{"compound": "Ni₄SrAs₂", "space_group": "R-3m, no. 166", "method": "DFT (r2SCAN)", "plasma frequency [eV]": 3.79, "rms Fermi velocity [×10⁵ m/s]": 3.86, "resistivity times mean free path [×10⁻¹⁶ Ω m²]": 14.3, "lowest plasma frequency [eV]": 1.13, "highest plasma frequency [eV]": 4.58, "resistivity times mean free path along best axis [×10⁻¹⁶ Ω m²]": 10.1}